| compound | functional | remark | result |
|---|---|---|---|
| cubic ZrMo2(110)/orthorhombic MgTe2O5(001) | r²SCAN+rVV10 | this method failed a lab check: work of separation | work per unit area to separate the interface into two free surfaces 4.69 J/m² |
| F-43m ZnTe(110) on R-3m KSmS2(10-14) | r²SCAN+rVV10 | - | work per unit area to separate the interface into two free surfaces 0.398 J/m²; shortest nearest-neighbor distance across the interface 2.38 Å; interface dipole 1.14 eV |
| rhombohedral Bi(01-12)/hexagonal perovskite Ba5Nb4O15(0001) | r²SCAN+rVV10 | this method failed a lab check: work of separation | work per unit area to separate the interface into two free surfaces 0.390 J/m² |
| rhombohedral RbErS2(10-11)/cubic Si(100) | r²SCAN+rVV10 | - | work per unit area to separate the interface into two free surfaces 0.949 J/m²; shortest nearest-neighbor distance across the interface 2.21 Å; interface dipole -2.40 eV |
| cubic YP(100)/face-centered cubic Pt(100), fit 3 | r²SCAN+rVV10 | - | work per unit area to separate the interface into two free surfaces 3.12 J/m²; shortest nearest-neighbor distance across the interface 2.30 Å; work function of the film minus that of the substrate -1.81 eV |
| hexagonal MnSb(10-10)/rhombohedral B13C2(01-12) | r²SCAN+rVV10 | - | work per unit area to separate the interface into two free surfaces 2.31 J/m²; shortest nearest-neighbor distance across the interface 2.10 Å; work function of the film minus that of the substrate -0.527 eV |
| cubic BaTe(100)/half-Heusler LiAlSi(110) | r²SCAN+rVV10 | - | work per unit area to separate the interface into two free surfaces 0.435 J/m²; shortest nearest-neighbor distance across the interface 2.77 Å; interface dipole -0.836 eV |
| Sb(0001) on TaN-terminated Ta2N(10−11) (ε-Fe2N structure) | r²SCAN+rVV10 | - | reversible work per unit area to separate the interface into two free surfaces 1.39 J/m²; W_adh (upper limit 2 × metal surface energy) 0.601 J/m²; contact angle θ 0 °; interface spacing 1.93 Å |
| hexagonal WS2(0001)/hexagonal CdS(0001)A | r²SCAN+rVV10 | - | work per unit area to separate the interface into two free surfaces 0.351 J/m²; shortest nearest-neighbor distance across the interface 3.09 Å; interface dipole -0.322 eV |
| I4/mmm Pt2Si(100) on Fm-3m SrSe(100) | r²SCAN+rVV10 | this method failed a lab check: work of separation | work per unit area to separate the interface into two free surfaces 0.959 J/m² |
| SnSe(010) (Cmcm)/tetragonal SnO2(100), fit 2 | r²SCAN+rVV10 | - | work per unit area to separate the interface into two free surfaces 0.385 J/m²; shortest nearest-neighbor distance across the interface 2.52 Å; interface dipole -1.32 eV |
| P-62m SrP(10-10) on Pm-3m BaSnO3(110) | r²SCAN+rVV10 | - | work per unit area to separate the interface into two free surfaces 2.08 J/m²; shortest nearest-neighbor distance across the interface 1.67 Å; interface dipole -1.81 eV |